With r2SCAN+rVV10, we obtain for the reaction Ru(tmm)(CO)3 → Ru(tmm)(CO)2* + CO* (Ru(tmm)(CO)3 = tricarbonyl(trimethylenemethane)ruthenium) at a full inhibitor layer of butanoic acid (bound by nPrCOOH → C4H7O2* + ½ H2; 6.3 per nm²) on bare (0001) face of ruthenium (1.57 nm² periodic slab model) (remark: not checked against measurements; a surface atom is drawn up, over an unknown barrier; the inhibitors move aside, over an unknown barrier; the top may be a constrained point on the way into the layer) a transition-state level, with the zero of energy at the separated reactants of 6.80 eV and a shift of the transition-state energy by the inhibitor, inhibited less uninhibited surface, each at its best site of 10.74 eV. With rev-vdW-DF2//r2SCAN+rVV10, we obtain for the reaction Hf(NMe2)4 → Hf(NMe2)3* + NMe2* (Hf(NMe2)4 = tetrakis(dimethylamido)hafnium) at a full inhibitor layer of aniline (bound by aniline → C6H6N* + ½ H2; 3.7 per nm²), less one molecule per cell, on bare (110) face of copper (1.08 nm² periodic slab model) (remark: not checked against measurements) a transition-state level, with the zero of energy at the separated reactants of -0.22 eV, an ETS − EIS, with the adsorbed state as initial state (IS) of 0.91 eV and a reaction energy from the separated reactants to the adsorbed products of -0.67 eV. With r2SCAN+rVV10, we obtain for the reaction O-H* + Ir(MeCp)(chd) → O-Ir(chd)* + MeCpH (Ir(MeCp)(chd) = (1,3-cyclohexadiene)(methylcyclopentadienyl)iridium) at a full inhibitor layer of (dimethylamino)trimethylsilane (bound by SiMe3(NMe2) + H* → SiC3H9* + C2H7N; 2.8 per nm²), less one molecule per cell, on amorphous SiO2 with 4.1×10¹⁴ OH/cm² (1.45 nm² periodic slab model) (remark: not checked against measurements; one patch of a glass that a learned potential made; the slab has a lower form) a transition-state level, with the zero of energy at the separated reactants of 1.27 eV, an ETS − EIS, with the adsorbed state as initial state (IS) of 1.98 eV, a shift of the transition-state energy by the inhibitor, inhibited less uninhibited surface, each at its best site of 0.54 eV, a reaction energy from the separated reactants to the adsorbed products of 0.61 eV and a reaction energy to the fully separated products, referenced to the separated reactants of 1.32 eV. With rev-vdW-DF2//r2SCAN+rVV10, we obtain for the reaction O-H* + ZnEt2 → O-ZnEt* + C2H6 (ZnEt2 = diethylzinc) at a full inhibitor layer of (dimethylamino)trimethylsilane (bound by SiMe3(NMe2) + H* → SiC3H9* + C2H7N; 2.7 per nm²), less one molecule per cell, on amorphous Al2O3 with 7.2×10¹⁴ OH/cm² (1.11 nm² periodic slab model) (remark: not checked against measurements; one patch of a glass that a learned potential made; the slab has a lower form) a transition-state level, with the zero of energy at the separated reactants of -0.55 eV, an ETS − EIS, with the adsorbed state as initial state (IS) of 0.42 eV, a shift of the transition-state energy by the inhibitor, inhibited less uninhibited surface, each at its best site of -0.13 eV, a reaction energy from the separated reactants to the adsorbed products of -2.33 eV and a reaction energy to the fully separated products, referenced to the separated reactants of -1.95 eV.